Simulation summary

With MACE-MPA-0 (machine-learned potential), we obtain for Co2Ca2O5 in P4/mmm, #123 (remark: not the ground state) an elastic constant C11 of 125.2 GPa, an elastic constant C12 of 160.8 GPa, an elastic constant C13 of 64.87 GPa, an elastic constant C33 of 137.5 GPa and an elastic constant C44 of 30.21 GPa. With GGA-PBEsol, we obtain for Sc2SrS4 in I422, #97 (remark: doubtful: the cell is unstable against strain in DFT) an elastic constant C11 of 57.48 GPa, an elastic constant C12 of 8.66 GPa, an elastic constant C13 of 13.93 GPa, an elastic constant C33 of 124.6 GPa and an elastic constant C44 of -6.51 GPa. Calculations on Ag3Ta2 in I4/mmm, #139 with MACE-MPA-0 (machine-learned potential) yield an elastic constant C11 of 224.6 GPa, an elastic constant C12 of 93.46 GPa, an elastic constant C13 of 103.7 GPa, an elastic constant C33 of 156.7 GPa and an elastic constant C44 of 58.92 GPa. Calculations on Nb4Ta in I4/m, #87 with MACE-MPA-0 (machine-learned potential) yield an elastic constant C11 of 201.6 GPa, an elastic constant C12 of 172.6 GPa, an elastic constant C13 of 132.7 GPa, an elastic constant C33 of 233.8 GPa and an elastic constant C44 of -4.35 GPa. With PET-OMat-S (machine-learned potential), we obtain for Y2PdMn3In4 in P-4m2 (remark: doubtful: the cell is unstable against strain in DFT) an elastic constant C11 of 67.98 GPa, an elastic constant C12 of 73.79 GPa, an elastic constant C13 of 63.03 GPa, an elastic constant C33 of 97.63 GPa and an elastic constant C44 of 9.50 GPa. With MACE-MPA-0 (machine-learned potential), we obtain for HgSn3STe3 in R3m, #160 an elastic constant C11 of 58.11 GPa, an elastic constant C12 of 39.52 GPa, an elastic constant C13 of 33.25 GPa, an elastic constant C33 of 55.35 GPa and an elastic constant C44 of -12.35 GPa. Calculations on SnCaN2 in P4/nmm, #129 with GGA-PBEsol (remark: doubtful: the cell is unstable against strain in DFT) yield an elastic constant C11 of 73.97 GPa, an elastic constant C12 of 199.6 GPa, an elastic constant C13 of 59.08 GPa, an elastic constant C33 of 217.4 GPa and an elastic constant C44 of 36.64 GPa. Calculations on Zn5TiZr4 in P4/mmm, #123 with SevenNet-0 (machine-learned potential) yield an elastic constant C11 of 94.36 GPa, an elastic constant C12 of 102.4 GPa, an elastic constant C13 of 105.8 GPa, an elastic constant C33 of 114.9 GPa and an elastic constant C44 of 28.40 GPa. Calculations on SbGa3P2As2 in R3m, #160 with PET-OMAD-S (machine-learned potential) yield an elastic constant C11 of 79.29 GPa, an elastic constant C12 of 61.77 GPa, an elastic constant C13 of 28.04 GPa, an elastic constant C33 of 107.8 GPa and an elastic constant C44 of -147.5 GPa. With MACE-MPA-0 (machine-learned potential), we obtain for FeAl5V2 in P-4m2, #115 (remark: not the ground state) an elastic constant C11 of 140.3 GPa, an elastic constant C12 of 156.5 GPa, an elastic constant C13 of 102.4 GPa, an elastic constant C33 of 180.4 GPa and an elastic constant C44 of 81.36 GPa. Calculations on rhombohedral BiBa2SbO6 with r²SCAN (remark: doubtful: the cell is unstable against strain in DFT) yield an elastic constant C11 of 122.3 GPa, an elastic constant C12 of 194.3 GPa, an elastic constant C13 of 93.84 GPa, an elastic constant C33 of 195.3 GPa and an elastic constant C44 of -10.77 GPa. Calculations on NbAgRb2O4 in I-42m, #121 with r²SCAN yield an elastic constant C11 of 44.96 GPa, an elastic constant C12 of 41.47 GPa, an elastic constant C13 of 36.15 GPa, an elastic constant C33 of 94.98 GPa and an elastic constant C44 of -8.09 GPa. With CHGNet 0.3.0 (machine-learned potential), we obtain for Ni3CoSrO8 in R-3m, #166 an elastic constant C11 of 135.2 GPa, an elastic constant C12 of 76.69 GPa, an elastic constant C13 of 27.66 GPa, an elastic constant C33 of 60.40 GPa and an elastic constant C44 of -2.52 GPa. With GGA-PBEsol, we obtain for RhLiSi2 in P4/nmm, #129 (remark: doubtful: the cell is unstable against strain in DFT) an elastic constant C11 of 98.73 GPa, an elastic constant C12 of 124.7 GPa, an elastic constant C13 of 67.45 GPa, an elastic constant C33 of 257.4 GPa and an elastic constant C44 of 34.54 GPa. With MACE-MPA-0 (machine-learned potential), we obtain for Na2CsP in Fm-3m, #225 an elastic constant C11 of 41.12 GPa, an elastic constant C12 of 15.03 GPa and an elastic constant C44 of -4.17 GPa. Calculations on AlMo2Co3 in P4/mmm, #123 (on the lattice of Ti3Mo2Al) with MACE-MPA-0 (machine-learned potential) yield an elastic constant C11 of 17.59 GPa, an elastic constant C12 of 45.22 GPa, an elastic constant C13 of 22.96 GPa, an elastic constant C33 of 53.31 GPa and an elastic constant C44 of 13.79 GPa. Calculations on In2Ga6N in Fm-3m, #225 with PET-OMat-S (machine-learned potential) yield an elastic constant C11 of 25.70 GPa, an elastic constant C12 of 33.81 GPa and an elastic constant C44 of -2.44 GPa. With GGA-PBEsol, we obtain for In3Al9N2 in P-3m1, #164 (remark: doubtful: the cell is unstable against strain in DFT) an elastic constant C11 of 91.33 GPa, an elastic constant C12 of 89.23 GPa, an elastic constant C13 of 63.29 GPa, an elastic constant C33 of 103.8 GPa and an elastic constant C44 of 26.29 GPa. With GGA-PBEsol, we obtain for Pt3Co4Nb2 in P-3m1, #164 (remark: doubtful: the cell is unstable against strain in DFT) an elastic constant C11 of 343.6 GPa, an elastic constant C12 of 235.8 GPa, an elastic constant C13 of 142.1 GPa, an elastic constant C33 of 434.0 GPa and an elastic constant C44 of 19.61 GPa. Calculations on Zn2WTi5 in I4/mmm, #139 with GGA-PBEsol (remark: doubtful: the cell is unstable against strain in DFT) yield an elastic constant C11 of 225.7 GPa, an elastic constant C12 of 76.68 GPa, an elastic constant C13 of 115.2 GPa, an elastic constant C33 of 153.4 GPa and an elastic constant C44 of 65.41 GPa. Calculations on VAuO3 in R-3, #148 with GGA-PBEsol (remark: doubtful: the cell is unstable against strain in DFT) yield an elastic constant C11 of 198.3 GPa, an elastic constant C12 of 139.2 GPa, an elastic constant C13 of 97.85 GPa, an elastic constant C33 of 154.6 GPa and an elastic constant C44 of -30.82 GPa. With PET-OMat-S (machine-learned potential), we obtain for Al2In3P5 in P4/mmm, #123 an elastic constant C11 of 105.6 GPa, an elastic constant C12 of 55.60 GPa, an elastic constant C13 of 25.92 GPa, an elastic constant C33 of 105.2 GPa and an elastic constant C44 of -17.04 GPa. With PET-OMat-S (machine-learned potential), we obtain for Ni6Hf2B in Fm-3m, #225 an elastic constant C11 of 225.5 GPa, an elastic constant C12 of 155.7 GPa and an elastic constant C44 of -83.39 GPa. Calculations on AuPtAs2 in P-3m1, #164 with PET-OMat-S (machine-learned potential) yield an elastic constant C11 of 104.2 GPa, an elastic constant C12 of 70.25 GPa, an elastic constant C13 of 90.61 GPa, an elastic constant C33 of 199.7 GPa and an elastic constant C44 of -3.96 GPa. Calculations on MnCoLi2 in P4/mmm with PET-OMat-S (machine-learned potential) (remark: doubtful: the cell is unstable against strain in DFT) yield an elastic constant C11 of 28.80 GPa, an elastic constant C12 of 62.98 GPa, an elastic constant C13 of 29.81 GPa, an elastic constant C33 of 95.81 GPa and an elastic constant C44 of 32.45 GPa. Calculations on CrZn3O6 in R3, #146 with MACE-MPA-0 (machine-learned potential) yield an elastic constant C11 of 194.1 GPa, an elastic constant C12 of 123.4 GPa, an elastic constant C13 of 85.40 GPa, an elastic constant C33 of 193.8 GPa and an elastic constant C44 of 15.51 GPa. Calculations on Pt in Im-3m with optB88-vdW (remark: doubtful: the cell is unstable against strain in DFT) yield an elastic constant C11 of 179.8 GPa, an elastic constant C12 of 264.5 GPa and an elastic constant C44 of 142.8 GPa. Calculations on Bi2ZnNa4 in R-3m, #166 with PET-MAD-S 1.6+D3(BJ) (machine-learned potential) yield an elastic constant C11 of 33.93 GPa, an elastic constant C12 of 8.11 GPa, an elastic constant C13 of 5.40 GPa, an elastic constant C33 of 45.93 GPa and an elastic constant C44 of -2.09 GPa. Calculations on Ba2NiAl in R3m with PET-OMat-S (machine-learned potential) yield an elastic constant C11 of 21.53 GPa, an elastic constant C12 of 15.35 GPa, an elastic constant C13 of 0.59 GPa, an elastic constant C33 of 4.36 GPa and an elastic constant C44 of -7.27 GPa. Calculations on fcc W with GFN1-xTB (tight binding) (remark: doubtful: the cell is unstable against strain in DFT) yield an elastic constant C11 of 282.6 GPa, an elastic constant C12 of 287.0 GPa and an elastic constant C44 of 77.70 GPa. With vdW-DF3-opt1, we obtain for WScN3 in R3c, #161 (remark: doubtful: the cell is unstable against strain in DFT) an elastic constant C11 of 384.3 GPa, an elastic constant C12 of 196.5 GPa, an elastic constant C13 of 125.8 GPa, an elastic constant C33 of 261.6 GPa and an elastic constant C44 of 21.13 GPa. Calculations on FePu2 in P-62m, #189 with PET-OMat-S (machine-learned potential) yield an elastic constant C11 of 35.28 GPa, an elastic constant C12 of 42.20 GPa, an elastic constant C13 of 37.72 GPa, an elastic constant C33 of 53.62 GPa and an elastic constant C44 of 5.36 GPa.